Computed values

Sn4Ge8Se3STe8 (space group P3m1) by PBE -> electron effective mass 0.31 m_0
ZnSiCl6, isolated sheet by r2SCAN -> electron effective mass 2.63 m_0
ZrSn3S8 (space group P2/m) by r²SCAN+D3(BJ) -> electron effective mass 0.53 m_0
ordered Ba2Zr0.5Ti0.5SnO6 (space group I4/mmm) by PBEsol -> electron effective mass 0.31 m_0
Al6P3As2Sb (space group C2) by PBEsol -> electron effective mass 0.28 m_0
Hf3Zr3N6SO2 (space group Cm) by PBEsol -> electron effective mass 1.27 m_0
Sn2Ge2SeS2Te (space group Pm) by LDA (remark: doubtful: the gap is so narrow that the bands may be inverted) -> electron effective mass 0.58 m_0
ordered GaTe0.5Se0.5 (space group P3m1) by revPBE+D3(BJ) -> electron effective mass 0.09 m_0
H4MnO2BrCl (space group Cm) by revTPSS (remark: not the ground state; doubtful) -> electron effective mass 2.07 m_0
Sc3In2N5 (space group R-3m) by LDA -> electron effective mass 0.60 m_0
Mg2SiGeO6 (space group R3) by revPBE+D3 -> electron effective mass 0.41 m_0
O1-NiO2 (space group P-3m1), sheet, 1 layer by r2SCAN -> electron effective mass 1.00 m_0
ordered Hf0.75Zr0.25PtGe (space group P-43m) by PBE -> electron effective mass 1.01 m_0
pyrite-type MgTe2 (space group Pa-3) by GLLB-SC -> electron effective mass 0.53 m_0
SnGe2SiO8 (space group Pm) by PBE -> electron effective mass 0.21 m_0
BiSbSe3, isolated sheet by PBE -> electron effective mass 0.12 m_0